Calculated properties

amorphous InGaZnO4 (cooled at 270 K/ps), In atom (bonded to 5 O; to 6 O without the defect; 2.43 Å from the defect) at an O vacancy (charge 0; the missing O was bonded to 1 In, 1 Ga and 1 Zn; nearest metals Ga at 1.6 Å, In at 2.4 Å, Zn at 2.5 Å, Zn at 2.8 Å and In at 3.0 Å) | r²SCAN (remark: not checked against measurements; a learned potential made the glass; it may ionize in a larger cell; with the core hole its sign may differ) | initial-state contribution to the In 1s binding energy shift from the average over In atoms in the defect-free film: -0.06 eV | ΔE_B(In 1s, initial state) with respect to the same site in the defect-free cell: 0.31 eV